Calculated properties

PET-OMat-S (machine-learned potential) run on CsCl-type CuPd (remark: without LO-TO splitting) finished: highest phonon wavenumber at q = 0 (without LO–TO splitting) = 209 cm^-1
r2SCAN+D3(BJ) run on Ga3Hg3S3Te2Se (P31m, #157) (remark: without LO-TO splitting) finished: highest phonon wavenumber at q = 0 (without LO–TO splitting) = 348 cm^-1
PBEsol run on CsHF (C2/m, #12), ε_[100] = -1.5%, uniaxial (remark: without LO-TO splitting) finished: highest phonon wavenumber at q = 0 (without LO–TO splitting) = 4007 cm^-1
PET-OMAD-S (machine-learned potential) run on Zn4PdPt2 (I4/mmm, #139) (remark: without LO-TO splitting) finished: highest phonon wavenumber at q = 0 (without LO–TO splitting) = 242 cm^-1
PBEsol run on SnRbSb (R3m, #160) (remark: without LO-TO splitting) finished: highest phonon wavenumber at q = 0 (without LO–TO splitting) = 173 cm^-1
HSE06 run on AlCoVLi (F-43m, #216), under biaxial strain of +2.4% in the (001) plane, other dimensions fixed (remark: without LO-TO splitting) finished: highest phonon wavenumber at q = 0 (without LO–TO splitting) = 521 cm^-1
SevenNet-l3i5 (machine-learned potential) run on InPO4 (Cmmm, #65), +5.4% shear deformation between [010] and [100] (remark: without LO-TO splitting) finished: highest phonon wavenumber at q = 0 (without LO–TO splitting) = 794 cm^-1
PBEsol run on Co2NbMg (P4/mmm, #123), using the MgNbPt2 cell parameters (remark: without LO-TO splitting) finished: highest phonon wavenumber at q = 0 (without LO–TO splitting) = 179 cm^-1
PBEsol run on CuFr4Br3 (Cmmm, #65) (remark: without LO-TO splitting) finished: highest phonon wavenumber at q = 0 (without LO–TO splitting) = 79 cm^-1
PET-OMAD-S (machine-learned potential) run on AlGaNAs (R3m, #160), using the GaAlNP cell parameters (remark: without LO-TO splitting) finished: highest phonon wavenumber at q = 0 (without LO–TO splitting) = 706 cm^-1
r2SCAN run on MoRh (P-6m2) (remark: without LO-TO splitting) finished: highest phonon wavenumber at q = 0 (without LO–TO splitting) = 196 cm^-1
PET-OMat-S (machine-learned potential) run on Ni2MgSi2 (I4/mmm, #139) (remark: without LO-TO splitting) finished: highest phonon wavenumber at q = 0 (without LO–TO splitting) = 482 cm^-1
EAM (force field) run on WPt5 (P-62m), at 4.5 GPa (remark: without LO-TO splitting) finished: highest phonon wavenumber at q = 0 (without LO–TO splitting) = 156 cm^-1
r2SCAN run on HgCa2Si (Fm-3m, #225) (remark: without LO-TO splitting) finished: highest phonon wavenumber at q = 0 (without LO–TO splitting) = 186 cm^-1
rVV10 run on SO3 (P2_1/c, #14) (remark: without LO-TO splitting) finished: highest phonon wavenumber at q = 0 (without LO–TO splitting) = 1429 cm^-1
PBEsol run on rock-salt NbC (Fm-3m, #225), ε_[111] = +2.25%, uniaxial (remark: without LO-TO splitting) finished: highest phonon wavenumber at q = 0 (without LO–TO splitting) = 530 cm^-1 [observed: unstrained NbC (Fm-3m): zone-centre TO phonon 17 THz, or 567 cm⁻¹ (zone-centre optical mode, TO and LO not distinguished)]